DFT results

When Rb4YAc3O8 (R-3m, #166) is calculated with r2SCAN meta-GGA, the electron mass (in the ab plane) is 0.42 m_e and the electron mass (along c) is 0.46 m_e.

When Hf8C5 (R-3m, #166) is calculated with r2SCAN meta-GGA, the nearest neighbours (Hf–C) is 2.26 Å.

When Co5Pt (P-62m) is calculated with r2SCAN meta-GGA, the colour CIELAB (L*) is 87, the colour CIELAB (a*) is -2, the colour CIELAB (b*) is 3 and the colour CIELAB (C*) is 3.

We ran r2SCAN meta-GGA on SrCa2Pd8Pt (R-3m, #166) and found that its plasma frequency is 2.97 eV, its rms Fermi velocity is 3.00 ×10⁵ m/s, its resistivity times mean free path is 19.2 ×10⁻¹⁶ Ω m², its lowest plasma frequency is 2.28 eV, its highest plasma frequency is 3.26 eV and its resistivity times mean free path along best axis is 15.6 ×10⁻¹⁶ Ω m².